When a parallel-aligned MoSe2 bilayer undergoing in-plane interlayer translation from AbA BcB to AbA CaC registry (at -1% biaxial strain, sites lettered from the bottom, anions in capitals) is calculated with DFT (LDA) (remark: not checked against measurements), the 2D elastic constant C11 of one layer is 134.4 N/m and the 2D elastic constant C12 of one layer is 27.4 N/m.
We ran HSE06 on r²SCAN geometries on an O atom (of a hydroxyl; neighbours In at 2.10 Å (which has 4 O), In at 2.21 Å (6 O); H at 0.983 Å; 0.98 Å from the defect) at interstitial H (charge -1; as a hydroxyl; nearest metals In at 2.6 Å, In at 2.8 Å, In at 2.8 Å, In at 2.9 Å and Ga at 3.0 Å) in non-crystalline In-Ga oxide of metal composition In:Ga = 3:1 (remark: such values missed their lab check; a learned potential made the glass; the structure isn't a minimum in HSE06; it may ionize in a larger cell; metals trap two of the electrons, and in HSE06 such forms are almost never as stable as charge +1; includes a lasting rearrangement of the glass; the sign means little, as η is near 1) and found that its quadrupole coupling C_Q of ¹⁷O is -5.39 MHz and its field-gradient asymmetry η is 0.93.
When the gas-phase protolysis Rh(cod)Cp + HCOOH → Rh(HCOO)(cod) + CpH (cod: 1,5-cyclooctadiene) is calculated with ωB97M-V//ωB97X-D3(BJ), the Eckart tunneling factor at the highest transition state (100 °C) is 4.5, the Eckart tunneling factor at the highest transition state (200 °C) is 2.5, the Eckart tunneling factor at the highest transition state (300 °C) is 1.8 and the Eckart tunneling factor at the highest transition state (400 °C) is 1.6.
We ran ωB97M-V//ωB97X-D3(BJ) on the gas-phase dissociation AuMe⁻ → Au⁻ + CH3 (remark: not checked against measurements) and found that its dissociation energy at 0 K is 1.20 eV.